Computed values

Q: What does DFT-HSE06 give for CrTi5(PO4)6 [P1]?
A: The calculated smallest direct band-gap energy E_g,dir is 1.34 eV.

Task: estimate the DFT-HSE06 result for UGaLiCl6 [P-31c].
Answer: calculated smallest direct band-gap energy E_g,dir 2.95 eV

Task: estimate the DFT-HSE06 result for C26H16N8O2 [P-1].
Answer: calculated smallest direct band-gap energy E_g,dir 0.92 eV and calculated energy gap including spin-orbit interaction 0.86 eV

Q: What does DFT-HSE06 give for GaPd2Hf2Sb [I-42d]?
A: The calculated smallest direct band-gap energy E_g,dir is 0.63 eV, the calculated energy gap including spin-orbit interaction is 0.63 eV and the calculated minimum vertical band gap in the presence of SOC is 0.63 eV.

Q: What does DFT-HSE06 give for C10H4I2 [P21/c]?
A: The calculated smallest direct band-gap energy E_g,dir is 3.39 eV, the calculated energy gap including spin-orbit interaction is 3.35 eV and the calculated minimum vertical band gap in the presence of SOC is 3.35 eV.

Q: What does DFT-r2SCAN give for CuPbF6 [P-1]?
A: The calculated smallest direct band-gap energy E_g,dir is 0.76 eV and the calculated energy gap including spin-orbit interaction is 0.64 eV.

Task: estimate the DFT-HSE06 result for KNaFeCl4 [P21].
Answer: calculated smallest direct band-gap energy E_g,dir 3.76 eV

Q: What does DFT-HSE06 give for Yb2Cs2SbP [P4mm]?
A: The calculated smallest direct band-gap energy E_g,dir is 1.72 eV, the calculated energy gap including spin-orbit interaction is 1.11 eV and the calculated minimum vertical band gap in the presence of SOC is 1.17 eV.

Q: What does DFT-HSE06 give for Bi2Ni4ZrHf2Sb2 [I-42m]?
A: The calculated smallest direct band-gap energy E_g,dir is 1.21 eV, the calculated energy gap including spin-orbit interaction is 0.74 eV and the calculated minimum vertical band gap in the presence of SOC is 1.12 eV.

Task: estimate the DFT-HSE06 result for BiAg3S3 [R3c].
Answer: calculated smallest direct band-gap energy E_g,dir 2.19 eV, calculated energy gap including spin-orbit interaction 1.28 eV and calculated minimum vertical band gap in the presence of SOC 1.70 eV

Task: estimate the DFT-r2SCAN result for CaHfP2O8 [C2/m].
Answer: calculated smallest direct band-gap energy E_g,dir 4.97 eV and calculated energy gap including spin-orbit interaction 4.96 eV

Q: What does DFT-HSE06 give for WP5O15 [P21/m]?
A: The calculated smallest direct band-gap energy E_g,dir is 2.21 eV.